## trigonal Nb13B2N5 [P3, no. 143], (10-11) surface
DFT-r2SCAN results
specific surface energy: 2.86 J/m2

## Y2Th2Cr8Al5GeC6 [Amm2]
DFT-r2SCAN results
volume: 14.3 Å3/atom

## monoclinic Cu2GaRh3O7 [P21/m, no. 11], no spin
r²SCAN+U results
formation energy from the elements: -1.07 eV per atom

## monoclinic Sr2AlSbO5 [P21/c, no. 14]
DFT-r2SCAN results
net magnetization: 0.00 Bohr magnetons per atom

## trigonal V5O6 [P3112, no. 151]
DFT-r2SCAN results
G-modulus: 96 GPa
elastic modulus: 244 GPa

## NaCa6Mn7Te14 [P-3]
DFT-r2SCAN results
volume: 28.3 Å3/atom

## hexagonal La2O3 [P-3m1], (11-22) surface
DFT-r2SCAN results
specific surface energy: 1.00 J/m2

## tetragonal SiB24C [P-4n2, no. 118]
DFT-HSE06 results
calculated band gap Eg: 1.98 eV